Nowotny–Juza LiZnAs | r2SCAN | phonon frequency ω of the mode with the highest Raman intensity 333 cm⁻¹ | Raman peak area percent (strongest line) 85 | scattering efficiency of the strongest Raman-active phonon 2400 ×10⁻⁹ per cm per sr | total Raman scattering efficiency 2800 ×10⁻⁹ per cm per sr | directionally averaged high-frequency permittivity 10.23
ordered In0.25Al0.75N in Cm | r2SCAN | phonon frequency ω of the mode with the highest Raman intensity 722 cm⁻¹ | Raman peak area percent (strongest line) 26 | scattering efficiency of the strongest Raman-active phonon 120 ×10⁻⁹ per cm per sr | total Raman scattering efficiency 480 ×10⁻⁹ per cm per sr | directionally averaged high-frequency permittivity 4.81
antifluorite Rb2Se in Fm-3m | r2SCAN+rVV10 and r2SCAN | phonon frequency ω of the mode with the highest Raman intensity 79 cm⁻¹ | Raman peak area percent (strongest line) 100 | scattering efficiency of the strongest Raman-active phonon 23 ×10⁻⁹ per cm per sr | total Raman scattering efficiency 23 ×10⁻⁹ per cm per sr | directionally averaged high-frequency permittivity 3.11
ordered Hg0.5Zn0.5S in P-4m2 | r2SCAN | phonon frequency ω of the mode with the highest Raman intensity 301 cm⁻¹ | Raman peak area percent (strongest line) 57 | scattering efficiency of the strongest Raman-active phonon 870 ×10⁻⁹ per cm per sr | total Raman scattering efficiency 1500 ×10⁻⁹ per cm per sr | directionally averaged high-frequency permittivity 7.10
In1 La3 S6 in P2_12_12 | r2SCAN | phonon frequency ω of the mode with the highest Raman intensity 349 cm⁻¹ | Raman peak area percent (strongest line) 22 | scattering efficiency of the strongest Raman-active phonon 540 ×10⁻⁹ per cm per sr | total Raman scattering efficiency 2500 ×10⁻⁹ per cm per sr | directionally averaged high-frequency permittivity 6.97
LuY7O12 in I212121 | r2SCAN | phonon frequency ω of the mode with the highest Raman intensity 376 cm⁻¹ | Raman peak area percent (strongest line) 22 | scattering efficiency of the strongest Raman-active phonon 44 ×10⁻⁹ per cm per sr | total Raman scattering efficiency 200 ×10⁻⁹ per cm per sr | directionally averaged high-frequency permittivity 3.76
As3 Ge2 Mg2 P1 in C2 | r2SCAN | phonon frequency ω of the mode with the highest Raman intensity 209 cm⁻¹ | Raman peak area percent (strongest line) 21 | scattering efficiency of the strongest Raman-active phonon 1500 ×10⁻⁹ per cm per sr | total Raman scattering efficiency 7400 ×10⁻⁹ per cm per sr | directionally averaged high-frequency permittivity 9.58
Cd1 Mg2 Se3 in Cc | r2SCAN+rVV10 and r2SCAN | phonon frequency ω of the mode with the highest Raman intensity 59 cm⁻¹ | Raman peak area percent (strongest line) 29 | scattering efficiency of the strongest Raman-active phonon 88 ×10⁻⁹ per cm per sr | total Raman scattering efficiency 310 ×10⁻⁹ per cm per sr | directionally averaged high-frequency permittivity 4.83